{"compound": "Y8As3PSe3", "space_group": "R-3m", "method": "r2SCAN+rVV10", "shortest Y–P bond length [Å]": 2.79, "shortest Y–As bond length [Å]": 2.82, "shortest Y–Se bond length [Å]": 2.90}
{"compound": "CuBi2CaBa2F14", "space_group": "C2/c", "method": "r2SCAN+U", "energy above hull (E_hull) [meV per atom]": 54, "calculated density [g cm⁻³]": 5.64, "formation energy with SOC [eV per atom]": -3.153}
{"compound": "Ce3LiNa4O8", "space_group": "R-3m", "method": "r2SCAN+U", "current spin polarisation P [%]": 100}
{"compound": "calcite-type GaBO3", "space_group": "R-3c", "method": "r²SCAN", "magnitude of C_Q(B) [MHz]": 2.80, "maximum boron nuclear quadrupole resonance (NQR) frequency [MHz]": 1.40, "principal component of the electric field gradient at the oxygen site [×10²¹ V/m²]": -9.38, "quadrupole asymmetry parameter for oxygen": 0.15, "magnitude of C_Q(O) [MHz]": 5.81, "maximum oxygen nuclear quadrupole resonance (NQR) frequency [MHz]": 1.73}